Q: What does HSE06 hybrid DFT give for Bi2MnAlO6 (space group P4/mmm) (at 8 GPa)?
A: The maximum atom-resolved spin moment is 3.233 μ_B.

Q: What does DFT (PBE) give for W2Ta (space group Fmmm) (on the lattice of W2Mo)?
A: The N(E) within ~0.2 eV of EF is 0.434 states/eV per atom and the average band velocity magnitude at EF is 7.982 10⁵ m/s.